Calculated properties

When La2 Mo1 O6 in I-42m is calculated with HSE06 (remark: doubtful: it includes the strain energy of another functional's geometry), the ΔE<sub>f</sub> is -3.0 eV/atom. When VMo2 in P-3m1 is calculated with WC (remark: doubtful: it includes the strain energy of another functional's geometry), the ΔE<sub>f</sub> is -0.1 eV/atom. When Cd1 Co2 Ga1 Ir2 Ti2 in P-4m2 is calculated with r²SCAN+rVV10 (remark: doubtful: the run may have ended in a false, metastable or unconverged electronic or spin state), the ΔE<sub>f</sub> is -0.5 eV/atom. When Co1 Ti2 in I4/mcm is calculated with MS-B86bl, the ΔE<sub>f</sub> is -0.3 eV/atom. When Tl2Cu3Se4 in Fmmm is calculated with PBEsol, the ΔE<sub>f</sub> is -0.1 eV/atom. We ran PET-OMat-S (machine-learned potential) on Cu3GeTe4 in I-42m and found that its ΔE<sub>f</sub> is -0.1 eV/atom. We ran HSE06 on Ge2 La2 Mg1 Zn1 in Immm and found that its ΔE<sub>f</sub> is -0.7 eV/atom. When Bi2 Ga1 La1 in P6/mmm is calculated with MACE-MPA-0 (machine-learned potential), the ΔE<sub>f</sub> is -0.6 eV/atom. When Cd1 S2 Sn4 Te3 in I4/mmm is calculated with r²SCAN, the ΔE<sub>f</sub> is -0.3 eV/atom. When Cu1 F6 Tc1 in R-3 is calculated with WC, the ΔE<sub>f</sub> is -1.9 eV/atom. We ran LDA on Hg2 Pb1 Se5 Zn2 in R3m and found that its ΔE<sub>f</sub> is -0.3 eV/atom. When Ba1 Cd2 Se4 Tl2 in C2/m is calculated with PET-OMat-S (machine-learned potential), the ΔE<sub>f</sub> is -0.8 eV/atom. We ran SevenNet-l3i5 (machine-learned potential) on MgBi2O6 in P42/mnm and found that its ΔE<sub>f</sub> is -1.2 eV/atom. We ran r²SCAN on B2 Co3 In2 in Cmmm (remark: doubtful) and found that its ΔE<sub>f</sub> is 0.1 eV/atom. When Mg1 Pb3 Se4 in P-43m is calculated with HSE06, the ΔE<sub>f</sub> is -0.6 eV/atom. We ran rSCAN on Ga1 In1 Se2 in P4<sub>2</sub>/m and found that its ΔE<sub>f</sub> is -0.5 eV/atom. We ran LDA on AgCd2AlSe4 in I-42m and found that its ΔE<sub>f</sub> is -0.5 eV/atom. We ran BEEF-vdW on W3Mo4 in Fmm2 (remark: doubtful: it includes the strain energy of another functional's geometry) and found that its ΔE<sub>f</sub> is 0.0 eV/atom. We ran MS2 on In1 Sc2 Te1 in R-3m (remark: doubtful: it includes the strain energy of another functional's geometry) and found that its ΔE<sub>f</sub> is -0.8 eV/atom. When CSe2 in R-3c is calculated with optB86b-vdW (remark: doubtful: it includes the strain energy of another functional's geometry), the ΔE<sub>f</sub> is 0.7 eV/atom. When Ag1 Sn1 in Cmmm is calculated with MS1, the ΔE<sub>f</sub> is 0.1 eV/atom. We ran HSE06 on Ta4RhFe3 in P4/mmm and found that its ΔE<sub>f</sub> is -0.1 eV/atom. When Co2 Cr2 Nb3 V1 in Cmmm is calculated with r²SCAN-L (remark: doubtful: it includes the strain energy of another functional's geometry), the ΔE<sub>f</sub> is 0.0 eV/atom. We ran HSE06 on Mg1 Pb4 S2 Se3 in R-3m and found that its ΔE<sub>f</sub> is -0.7 eV/atom.